{"compound": "LaB2C2", "space_group": "P4/mbm", "system": "(001) surface plane, terminated by half a plane of La, with B2C2 beneath", "method": "r2SCAN", "WF [eV]": 2.5}